Simulation summary

crystal	case	functional	remark	highest filled level relative to the polar Pca21 film's (aligned at the anions) [eV]	lowest empty level relative to the polar Pca21 film's (aligned at the anions) [eV]
Al:ZrO2 in the antipolar Pbca phase, 6.25 cation% Al, with compensating V_O on 1.56% of O sites	epitaxial constraint: polar phase (111), biaxial strain 0%, orientation of lowest energy for this phase, 1 SQS, Zr30Al2O63	HSE06 on r²SCAN+rVV10 geometries	not checked against measurements	-0.02	0.08